According to TASK, F interstitial near the amorphous HfO$_2$/amorphous InGa$_3$Zn$_2$O$_8$ interface (in amorphous HfO$_2$, 0.1 Å from interface 1, coordinated by 1 Hf and 1 Zn in charge state +1 and by 2 Hf and 1 Zn in charge state -1) (remark: one site in one model; one charge is only metastable; the glass itself may hold the carrier; the same calculation in HSE06 missed its lab check) has a (+1/0) charge transition level above the a-InGa$_3$Zn$_2$O$_8$ VBM of -0.22 eV and a (0/-1) charge transition level above the a-InGa$_3$Zn$_2$O$_8$ VBM of 0.39 eV.
At the TASK level, an O vacancy with added S near the interface of amorphous Al2O3 on amorphous InGa3Zn2O8 (0.3 Å into the amorphous InGa3Zn2O8 from interface 1) (remark: one site in one model; one charge is only metastable; the glass itself may hold the carrier; includes a wider rearrangement of the stack; an unsure charge correction; the same calculation in HSE06 missed its lab check) shows a (+3/+2) charge transition level above the a-InGa$_3$Zn$_2$O$_8$ VBM of -0.12 eV.